adsorbate-free Mo (110) facet, surface Mo atom (bonded to H and 10 Mo, and to C of the adsorbate; level with the adsorbate-free surface's top heavy atom; one of 2 alike) beside reacted EtI (split into C2H5 (on Mo) and I (on Mo)), θ = 0.89 nm⁻²; PBEsol ΔSCF on r2SCAN+rVV10 geometries (remark: its lab check passed, but had no case like this; other products may be lower); core-level Mo 3d5/2 binding energy (from the Fermi level, calibrated to one measured line) 227.69 eV; core-level Mo 3d5/2 binding-energy shift (relative to the substrate's own line) -0.20 eV